Calculated properties

formula; symmetry; case; method; remark; result
Sc3Ir2Cu; Cmmm; (100) surface, 9.1 Å film; PET-OMat-S (machine-learned potential); -; surface energy σ 1.34 J/m²
ZrNb3Ru; R3m; -; PET-OMAD-S (machine-learned potential); -; average volume per atom 17.2 Å³/atom
AlBi2Se4; Pbam, orthorhombic; -; DFT-HSE06; -; computed band gap Eg 0.00 eV
Ag2Zn3Al2; C2/m, monoclinic; Ga_Al defect, 1-in-8 replacement; PET-OMAD-S (machine-learned potential); -; ΔE_sub 0.06 eV
AuCu8 (110) surface; I4/mmm, tetragonal; slab thickness = 10.9 Å; DFT-PBEsol; doubtful; density of electronic states g(E) within roughly 0.2 eV on either side of the Fermi level 0.350 states/eV per atom
TaWReS6; Cm, monoclinic; freestanding sheet, 1L; DFT-r2SCAN; -; CBM depth below vacuum 4.50 eV
Mg2ScTi3S8; R-3m, rhombohedral; -; DFT-PBEsol; -; density of electronic states g(E) within roughly 0.4 eV on either side of the Fermi level 0.637 states/eV per atom
ordered Sn0.5Si0.375Ge0.125; P3m1, trigonal; -; GFN1-xTB (tight binding); -; "GH 22.32 GPa; E_VRH 60.42 GPa; maximum zone-centre vibrational frequency of the computational cell 481.1 cm-1; excess enthalpy over a mechanical mixture of P63/mmc SnGe and P63/mmc SnSi -43.44 meV/atom; Poisson's ratio (Voigt–Reuss–Hill average) 0.354; Vickers hardness (empirical model) 3.370 GPa"
CuIn2Se3Cl (010) surface; Cm, monoclinic; slab thickness = 10.2 Å; DFT-HSE06; -; surface energy σ 0.37 J/m²
fluorite-type PtSn2; -; -; PET-MAD-S 1.6 (machine-learned potential); -; "longitudinal sound velocity vl (polycrystalline) 3.197 km/s; S-wave velocity of the polycrystalline material 1.464 km/s; Debye temperature derived from elastic moduli 173.6 K"
MnCo2Bi3S6; C2/m, monoclinic; -; HISS; doubtful; excess enthalpy over a mechanical mixture of R-3m MnBiS2 and R-3m CoBiS2 22.40 meV/atom
HfIrSn (110) surface; F-43m, cubic; slab thickness = 4.5 Å; optB88-vdW; -; density of electronic states g(E) within roughly 0.2 eV on either side of the Fermi level 1.391 states/eV per atom
Rh8Pd (110) surface; I4/mmm, tetragonal; slab thickness = 11.4 Å; rVV10; -; WF 5.40 eV
SrW2S6; C2/m, monoclinic; -; DFT-PBEsol; -; electron effective mass 0.47 m0
ordered Mg0.5Zn0.5La2; P4/mmm, tetragonal; Al_Mg defect, 1-in-4 replacement; r²SCAN+D3(BJ)+SOC; -; density of electronic states g(E) within roughly 0.4 eV on either side of the Fermi level 1.122 states/eV per atom
NbAu4; I4/m; (110) surface, 9.0 Å film; DFT-r2SCAN; -; "⟨dNN⟩ 2.789 Å; film thickness (nucleus to nucleus) 7.939 Å; shortest interatomic distance 2.768 Å"
NaCl-type MgSe; -; Bi_Mg defect, 1-in-16 replacement; DFT-r2SCAN; -; ΔE_sub 4.41 eV
ZrSeTe; P63mc, hexagonal; -; optB86b-vdW; doubtful: it includes the strain energy of another functional's geometry; E_f -1.12 eV per atom
pyrite-type PbO2; -; Sn_Pb defect, 1-in-16 replacement; DFT-r2SCAN; -; ΔE_sub -2.42 eV
BeCN2 (100) surface; I-4m2, tetragonal; slab thickness = 8.9 Å; WC; doubtful: it includes the strain energy of another functional's geometry; surface energy σ 0.49 J/m²
HfW3N2; P4mm, tetragonal; O_N defect (next to 4 Hf and 2 W), 1-in-8 replacement; DFT-HSE06; -; ΔE_sub -1.39 eV
Rb2PoBr6; I4/m, tetragonal; neutral V_Br defect (3-fold site), calculated in a cell of 36 atoms; DFT-HSE06; doubtful; computed max. energy gap near EF 1.463 eV
VSiGe; P3212; -; DFT-r2SCAN; -; average volume per atom 13.4 Å³/atom
ordered La3In0.75Al0.25; P4/mmm, tetragonal; -; DFT-r2SCAN; -; "lattice parameter a 5.047 Å; length of lattice vector c 20.25 Å"
ErPd2Sn; -; (110)-cut slab, approximately 9 Å thick, with Y on the outermost Er sites; DFT-r2SCAN; doubtful; "density of electronic states g(E) within roughly 0.2 eV on either side of the Fermi level 0.846 states/eV per atom; spin polarisation in the vicinity of the Fermi level -32.90 %"
SrPtIn; P31m, trigonal; Cd_In defect, 1-in-9 replacement; HSE12; -; density of electronic states g(E) within roughly 0.4 eV on either side of the Fermi level 0.387 states/eV per atom
W4Mo3; C2/m, monoclinic; neutral V_W defect (site 2 of 2), calculated in a cell of 28 atoms; r²SCAN+D3(BJ)+SOC; -; density of electronic states g(E) within roughly 0.4 eV on either side of the Fermi level 0.519 states/eV per atom
PtPd2Al; I4/mcm, tetragonal; -; PET-OMAD-S (machine-learned potential); -; E_f -0.68 eV per atom
Li2EuGeS4 (100) surface; I-42m, tetragonal; slab thickness = 16.2 Å; DFT-r2SCAN; -; highest spin moment of any atom 6.914 Bohr magnetons
Pb6SSe5; C2/m, monoclinic; -; DFT-PBEsol; -; E_f -0.53 eV per atom
WRu6Al5; Cmmm, orthorhombic; -; WC; -; density of electronic states g(E) within roughly 0.4 eV on either side of the Fermi level 0.534 states/eV per atom
PtNi3Si4; P21/m; Zn substituting for Si (next to 6 Ni and 2 Si), 1 in 16; SevenNet-l3i5 (machine-learned potential); -; ΔE_sub 0.25 eV